Simulation summary

Calculations on ordered AgIn0.5Al0.5Se2 (space group I-4) with r²SCAN with spin-orbit coupling yield an overall weight of one spin axis in the VB-edge spin texture with the r2SCAN meta-GGA of 50 %, a r²SCAN spin-splitting energy ΔE at the CBM of 0.000 meV, a linear spin-splitting coefficient at the conduction band minimum (r2SCAN) of 0.05 eV Å, a r2SCAN Rashba fraction of the CBM spin texture of 0.00 % and a ΔE_valley (VBM, r2SCAN) of 0.000 meV. With r²SCAN with spin-orbit coupling, we obtain for chalcopyrite AgAlSe2 an overall weight of one spin axis in the VB-edge spin texture with the r2SCAN meta-GGA of 50 %, a r²SCAN spin-splitting energy ΔE at the CBM of 0.000 meV, a linear spin-splitting coefficient at the conduction band minimum (r2SCAN) of 0.03 eV Å, a r2SCAN Rashba fraction of the CBM spin texture of 0.00 % and a ΔE_valley (VBM, r2SCAN) of 0.000 meV.